First-principles data

crystal; space group; system; method; remark; result; expt.
ZnSiSb₂; P3m1; -; PET-OMAD-S (machine-learned potential); -; "elastic constant C44 21.55 GPa; Poisson's ratio (Hill average) 0.335; longitudinal speed of sound in a polycrystal 3.901 km/s; transverse speed of sound in a polycrystal 1.945 km/s; elastic Debye temperature 215.8 K"; -
NbMo₅N₆; C2/m; uniaxial strain ε = -1.5% along [001]; PBEsol; -; volume 10 Å³/atom; -
wolframite-type ScTaO₄; P2/c; +1.6% (100) biaxial strain, out-of-plane dimension fixed; vdW-DF-C09; -; calculated smallest direct gap 3.922 eV; -
P; -; 2D form; r²SCAN; -; calculated band gap 1.1 eV; -
Tb4CrGa6Sn6; Im-3m; -; PBE; -; volume 22 Å³/atom; -
Al₂Sn₂O₇; C2/m; -; MACE-MPA-0 (machine-learned potential); -; energy of formation -2.1 eV/atom; -
Li₃ScAs₂Mo₂O₁₄; P-1; -; r2SCAN0; -; calculated band gap 5.4 eV; -
LiAgTaNbO₆; R3; -; PBE; doubtful; hole mass (harmonic mean over directions) 2.036 m_e; -
Hg2SSe; R-3m; -; WC; -; "transverse speed of sound in a polycrystal 1.641 km/s; elastic Debye temperature 197.6 K"; -
rock-salt ScN; Fm-3m; -; LDA+SOC; -; density of states within about 0.2 eV of the Fermi level 0.035 states/eV per atom; -
IrAgGa6; P-6m2; at 4 GPa; vdW-DF; -; density of states within about 0.2 eV of the Fermi level 0.385 states/eV per atom; -
YScInN₃; I4mm; +4.5% (110) biaxial strain, out-of-plane dimension fixed; PBE; -; "energy relative to the unstrained cell 49.77 meV/atom; mean in-plane stress, positive in tension 11.62 GPa"; -
LaLuAl₂O₆; I-42m; (001) biaxial strain, ε = -0.75%; PBE; -; volume 10 Å³/atom; -
Ti₂ZrO₆; Immm; at the lattice parameters of Hf₂ZrO₆; r²SCAN; doubtful; hole mass (harmonic mean over directions) 0.637 m_e; -
TaWCN; R3m; -; WC; -; "density of states within about 0.2 eV of the Fermi level 0.324 states/eV per atom; mean Fermi velocity 6.618 10⁵ m/s"; -
Be₂C; Fm-3m; +3% strain along [110], no Poisson relaxation; GW (G0W0@PBE); -; calculated band gap 1.7 eV; -
ordered Sb₂Se₀.₅Te₂.₅; Cm; -; PET-OMat-S+D3(BJ) (machine-learned potential); without LO-TO splitting; top optical phonon 182 cm-1; -
zinc-blende GaP; F-43m; -; PBEsol; -; hole mass (harmonic mean over directions) 0.207 m_e; hole mass = 0.5 m_e (mean value)
WMn₂Al; Fm-3m; -; r²SCAN; doubtful; energy of formation -0.1 eV/atom; -
IrPdNi₂Si₄; Pm; (010) biaxial strain, ε = +1%; PBEsol; -; volume 13 Å³/atom; -
BaTeF6; Fdd2; +2% uniaxial strain along [010]; r²SCAN; -; calculated band gap 6.0 eV; -
Ba₂ZnS₃; Pnma; (001) biaxial strain, ε = -0.5%; WC; -; mean electron mass 0.53 m_e; -
GaAl₂P₃; Cmc2₁; Cmc21 site ordering, fraction of unlike pairs = 33%; PBE; -; energy of formation -0.6 eV/atom; -
Ag₉In₂Ga; P2/m; -; MACE-MPA-0 (machine-learned potential); doubtful; bulk modulus 72 GPa; -